AgSeO3 [P2_1/m] was studied in vdW-DF3-opt2, where its theoretical E_g^dir equals 0.691 eV.